Calculated properties

formula & space group & system & method & workfunction [eV] \\
\hline
V6Mo5Al & Immm & (123) surface & DFT (r2SCAN) & 4.68 \\
hexagonal TiAuAl(0001) surface & P6_3/mmc & - & DFT (r2SCAN) & 3.59 \\
rhombohedral MoBe3(10-11) surface & R-3m & - & DFT (r2SCAN) & 4.81 \\
orthorhombic Ca5Ga2Sb6(110) surface & Pbam & - & r2SCAN+rVV10 & 4.75 \\
o-Fe3B(201) surface & - & - & DFT (r2SCAN) & 4.56 \\
CaIr3B2 & P6/mmm & (20-21) surface & DFT (r2SCAN) & 3.97 \\
GdNi2P2 & I4/mmm & (103) surface & DFT (r2SCAN) & 3.86 \\
Fe3Pt4Al & Pmmm & (112) surface & DFT (r2SCAN) & 4.76 \\
cubic La12Ni6Pb(111) surface & Im-3 & NM calculation & DFT (r2SCAN) & 2.85 \\
orthorhombic Zr3Cr2Ga6(001) surface & Pmmn & - & DFT (PBEsol) & 4.19 \\
Au8Cd & I4/mmm & (411) surface & DFT (r2SCAN) & 4.93 \\
orthorhombic BiSc6Se4(130) surface & Cmcm & - & DFT (r2SCAN) & 3.18 \\
orthorhombic Mo2CoB2(013) surface & Immm & NM calculation & DFT (r2SCAN) & 4.68 \\
Ti2SnC MAX phase(10-10) surface & P6_3/mmc & - & DFT (r2SCAN) & 3.94 \\
tetragonal Zr4Co4Si7(310) surface & I4/mmm & NM calculation & DFT (r2SCAN) & 3.73 \\
cubic Ca4Rh7Bi6(111) surface & Im-3m & - & DFT (r2SCAN) & 3.87 \\